First-principles data

With HSE06 hybrid DFT, we obtain for Al on Mo's site in a stack of amorphous Al2O3 between Mo(110) electrodes (topmost electrode plane facing the oxide at interface 1, 3 Al + 10 Mo ligands, N$_s$ = 8.9×10¹³ cm⁻²) (remark: one site in one model; only its sign was checked against measurements) a change in n-type Schottky barrier height, ΔSBH_n (positive with rising EWF) of -0.23 eV.
Calculations on interstitial F in a stack of orthorhombic Hf0.5Zr0.5O2 between TiN(111) electrodes with 5.6 more O per nm² (2.1 Å from the outermost atomic plane of the electrode at interface 2, 6.3×10¹³ cm⁻²) with r2SCAN meta-GGA (remark: one site in one model; the oxide holds a little charge at the Fermi level; only its sign was checked against measurements) yield a change in n-type Schottky barrier height, ΔSBH_n (positive with rising EWF) of 0.13 eV.
With r2SCAN meta-GGA, we obtain for interstitial O in a stack of amorphous SiO2 between Mo(110) electrodes with 1.8 more O per nm² (1.4 Å from the electrode's outer plane at interface 2, 8.9×10¹³ per cm²) (remark: one site in one model; includes a wider rearrangement of the stack; only its sign was checked against measurements) a change in n-type Schottky barrier height, ΔSBH_n (positive with rising EWF) of 0.04 eV.
With DFT (PBEsol), we obtain for the Y-for-Hf substitution in a metal-insulator-metal structure of monoclinic HfO$_2$(010) with Mo(110) contacts and 5.6 nm⁻² of excess O (7-fold O-coordinated site in m-HfO$_2$, 3.0 Å from the electrode's outermost plane at interface 1, 9.4×10¹³ cm⁻²) (remark: one site in one model; includes another atom's leaving its site; another form of the defect shifts it differently; only its sign was checked against measurements) a change in n-type Schottky barrier height, ΔSBH_n (positive with rising EWF) of 0.04 eV.
Calculations on silicon on hafnium's site in a stack of monoclinic HfO$_2$(010) sandwiched between Pt(111) electrodes (7-fold O-coordinated site in m-HfO$_2$, 3.2 Å from the electrode's outermost plane at interface 1, 9.4×10¹³ cm⁻²) with HSE06 hybrid DFT (remark: one site in one model; the defect moves or rebonds away from this site; run without spin; only its sign was checked against measurements) yield a change in n-type Schottky barrier height, ΔSBH_n (positive with rising EWF) of -0.13 eV.
With DFT (PBEsol), we obtain for an interstitial hydrogen atom in a metal–insulator–metal structure of orthorhombic Hf$_{0.5}$Zr$_{0.5}$O$_2$ and W(001) electrodes (1.5 Å from the outermost atomic plane of the electrode at interface 2, 7.5×10¹³ cm⁻²) (remark: one site in one model; the oxide holds a little charge at the Fermi level; only its sign was checked against measurements) a change in n-type Schottky barrier height, ΔSBH_n (positive with rising EWF) of -0.03 eV.
With LAK, we obtain for a Ti vacancy in a stack of amorphous HfO2 between TiN(001) electrodes with 5.2 more O per nm² (topmost electrode plane facing the oxide at interface 1, 5 N + 1 O ligands, N$_s$ = 8.6×10¹³ cm⁻²) (remark: one site in one model; includes another atom's leaving its site; only its sign was checked against measurements) a change in n-type Schottky barrier height, ΔSBH_n (positive with rising EWF) of -0.01 eV.
With DFT (PBEsol), we obtain for La_Zr in the TiN(001)/m-ZrO$_2$(010)/TiN(001) stack with 5.5 excess O per nm² (distance 2.8 Å to the electrode's outermost atomic plane, interface 1, bonds to 7 O, 9.2×10¹³ cm⁻²) (remark: one site in one model; includes a wider rearrangement of the stack; another form of the defect shifts it differently; only its sign was checked against measurements) a change in n-type Schottky barrier height, ΔSBH_n (positive with rising EWF) of 0.23 eV.